{"formula": "TiZrHfN3", "sg": "I4mm", "xc": "PBE", "average DOS within approximately ±0.4 eV of the Fermi level [states/eV per atom]": 0.375}
{"formula": "MgCaGe2Si2", "sg": "R3m", "case": "neutral C interstitial defect, 24-atom cell", "xc": "RPBE", "average DOS within approximately ±0.4 eV of the Fermi level [states/eV per atom]": 0.164}
{"formula": "antiperovskite InSc3C", "xc": "PBE", "average DOS within approximately ±0.4 eV of the Fermi level [states/eV per atom]": 0.311, "shear modulus (VRH average) [GPa]": 82.34, "Young's modulus (Voigt–Reuss–Hill average) [GPa]": 193.1, "stiffness matrix element C11 [GPa]": 212.2, "stiffness matrix element C12 [GPa]": 41.18, "stiffness matrix element C44 [GPa]": 80.29}
{"formula": "NbSSe", "sg": "R3m", "xc": "LDA", "remark": "doubtful", "average DOS within approximately ±0.4 eV of the Fermi level [states/eV per atom]": 0.687}